Computed values

Compound, Space group, Theory, Remark, Voigt–Reuss–Hill shear modulus [GPa], Hill-averaged Young's modulus [GPa], Elastic constant C11 [GPa], Elastic constant C12 [GPa], Elastic constant C44 [GPa], Poisson's ratio (Voigt–Reuss–Hill average)
Rb2SnI6 (rubidium tin iodide), Fm-3m, PBEsol, doubtful, 2.57, 7.20, 12.62, 12.29, 7.78, 0.403